Formula	Functional	Remark	Formation energy (against Al(s), CH4(g) and H2(g)) [eV]
Al(CH3CH(CH2)CH3)(EtCp) adsorbed on Al/Ir-terminated IrAl(110)	rev-vdW-DF2	this method missed its lab check	6.17